Simulation summary

r2SCAN gives Li6MnFe8O16 (space group P1) a largest atomic moment of 3.87 μB, a magnetisation of 0.16 T and a lead of parallel spins over the best other order of -380 meV per magnetic atom. PBE predicts that NiMnF6 (space group Fm-3m) has a bulk modulus of 92 GPa. r2SCAN predicts that Ni3PtGa4 (space group R3) has a volume of 13.0 Å³ per atom. PBEsol+DMFT at 600 K with a fixed double counting, paramagnetic gives Pd2MnSn (space group Fm-3m) (double counting: fixed, kelvin: 600) a paramagnet's gap by DMFT of 0.0 eV, a mass enhancement by DMFT of 7.8, an electronic heat capacity coefficient γ by DMFT, per formula unit of 89.6 mJ/(mol K²), a paramagnet's largest lasting local moment along one axis by DMFT of 4.0 μB and a largest instantaneous local moment along one axis by DMFT of 4.05 μB. r2SCAN predicts that LiScPtZn (space group F-43m) has a calculated band gap of 0.00 eV. HSE06 predicts that Na2HgS2 (space group C2/m) has a calculated band gap of 3.34 eV. PBE predicts that LiSr2NpO6 (space group P21/c) has a magnetic moment of 0.00 μB per atom. r2SCAN+rVV10 predicts that K2Be(CO3)2 (space group C2/c) has a bulk modulus of 43 GPa. DD-r2SCANH with spin-orbit coupling gives rock-salt AgCl a calculated band gap of 3.22 eV. Measurements on it find a band gap of 3.33 eV (approximate). r2SCAN+rVV10 gives KPtGe2 (space group R-3m) a magnetic moment of 0.00 μB per atom. r2SCAN gives Eu3Al2P4 (space group C2/c) a magnetic moment of 2.33 μB per atom. r2SCAN+rVV10 predicts that BaNiSb (space group P-6m2) has a calculated band gap of 0.00 eV. r2SCAN gives ThGaAl (space group P-6m2) a magnetic moment of 0.00 μB per atom. r2SCAN gives TaNiOs2 (space group P4/mmm) a formation energy of -0.22 eV per atom. r2SCAN+rVV10 gives ordered SnSe0.5S1.5 (space group Pm) an exfoliation energy of 16.1 meV/Å². r2SCAN+rVV10 gives MgZrI4 (space group P3m1) a density of 5.34 g/cm³, an energy above competing phases of 46 meV/atom and a cohesive energy of 3.36 eV/atom.